Ag1 Bi1 Br2 S1 (Cmcm, orthorhombic), point defect P_S, 1 in 6; DFT-r2SCAN (remark: doubtful: it includes the strain energy of another functional's geometry); substitution energy 1.4 eV
Na2 Pt1 Te2 (Cmc21, orthorhombic), point defect P_Te (5-fold site), 1 in 12; r2SCAN+rVV10 (remark: doubtful: it includes the strain energy of another functional's geometry); substitution energy 1.1 eV
In1 Li1 O6 Pb2 (R3, rhombohedral), point defect Hg_In, 1 in 4; SCAN+rVV10 (remark: doubtful: it includes the strain energy of another functional's geometry); substitution energy 5.2 eV
Au7 Pd2 (P-31m, trigonal), point defect Ag_Au (next to 6 Au and 6 Pd), 1 in 21; DFT-PBEsol; substitution energy 0.0 eV
Ca2 Ni4 P3 Zn1 (C222, orthorhombic), point defect S_P (5-fold site), 1 in 9; r2SCAN+SOC (remark: doubtful: it includes the strain energy of another functional's geometry); substitution energy 0.0 eV
La3CuGeS7 (P63), P substituting for S (site 2 of 3), 1 in 14; r2SCAN+D3(BJ)-ATM; substitution energy 3.0 eV
Ag1 Bi1 Ca1 (Cmc21, orthorhombic), point defect Pt_Ag, 1 in 8; DFT-HSE06 (remark: doubtful: it includes the strain energy of another functional's geometry); substitution energy -0.5 eV
Sc2 Se2 Te1 (Immm, orthorhombic), point defect Sb_Te, 1 in 9; DFT-r2SCAN; substitution energy 1.8 eV
SrCoGa5 (P4/mmm), Ba substituting for Sr, 1 in 4; PET-OMAD-S (machine-learned potential); substitution energy 0.8 eV
CaMoSiO5 (C2/c), Al substituting for Si, 1 in 4; DFT-HSE06 (remark: doubtful: the run may have ended in a false, metastable or unconverged electronic or spin state); substitution energy 0.3 eV
Ga2 P4 Sr3 (C2/c, monoclinic), point defect In_Ga, 1 in 8; DFT-PBEsol; substitution energy 0.4 eV
β-MoGe2, point defect Pb_Mo, 1 in 9; DFT-r2SCAN; substitution energy 5.1 eV
ScIn2Hf4N7 (C2/m), Ge substituting for In, 1 in 4; DFT-HSE06; substitution energy 0.6 eV
B11 TiAu (P4/nmm), As substituting for Au, 1 in 16; DFT-r2SCAN; substitution energy 0.0 eV
SbTe (P-3m1), Fe substituting for Sb (site 2 of 3), 1 in 24; DFT-r2SCAN (remark: doubtful: it includes the strain energy of another functional's geometry); substitution energy 0.5 eV
Sc4BiSe2 (P21/m), Sn substituting for Bi, 1 in 4; DFT-HSE06; substitution energy -0.1 eV
Co1 P1 Pd1 (P4/nmm, tetragonal), point defect Rh_Co, 1 in 8; MACE-MPA-0 (machine-learned potential); substitution energy 0.1 eV
Ag3 Au1 Sc2 (P4mm, tetragonal), point defect In_Ag (next to 5 Ag and 5 Sc), 1 in 12; DFT-PBEsol; substitution energy -0.1 eV
Cu2 Sc1 Si1 (Cmcm, orthorhombic), point defect As_Si, 1 in 8; DFT-r2SCAN; substitution energy -0.5 eV
C2 Cr1 O6 Rb1 (R-3, rhombohedral), point defect B_C, 1 in 8; DFT-HSE06; substitution energy -0.8 eV
B2 Mo5 P1 (Fmmm, orthorhombic), point defect Se_P, 1 in 4; vdW-DF3-opt1 (remark: doubtful: it includes the strain energy of another functional's geometry); substitution energy 2.2 eV
Bi1 Ge1 Te3 (P-1, triclinic), point defect Ga_Ge, 1 in 6; r2SCAN+SOC (remark: doubtful: it includes the strain energy of another functional's geometry); substitution energy -0.8 eV
Nb5Te4 (I4/m), B substituting for Te, 1 in 12; OFR2 (remark: doubtful: it includes the strain energy of another functional's geometry); substitution energy 1.1 eV
D022 TaAl3 (I4/mmm), Re substituting for Ta, 1 in 9; WC (remark: doubtful: it includes the strain energy of another functional's geometry); substitution energy 0.8 eV